Task: estimate the r²SCAN result for aluminium nitride(100) surface (P4_2/mnm) (terminated by AlN over AlN, from the bulk band edges).
Answer: VBM depth below vacuum 6.12 eV
Experimentally, AlN (P63mc) has an ionisation energy of 9.5 eV (air-exposed epitaxial film, unchanged after sputter and anneal, synchrotron ARUPS).

Q: What does r2SCAN+rVV10 give for CeTeCl(001) surface (Pnma) (terminated by Cl over Ce, from the bulk band edges)?
A: The VBM depth below vacuum is 5.68 eV.